Simulation summary

DFT-PBE predicts that the (11-20) surface of BaSrO2 [R-3m] (3.8 Å film) has a γ_surf of 0.6 J/m².

DFT-r2SCAN predicts that neutral antisite magnesium on the zinc sublattice in Cd2MgTe4Zn [#82] (32-atom cell) has a theoretical largest energy gap near the Fermi level of 1.718 eV and a theoretical highest occupied to lowest unoccupied eigenvalue gap of 1.718 eV.